WC gives BaSrAl2 in Cmcm a density of states within about 0.2 eV of the Fermi level of 0.669 states/eV per atom.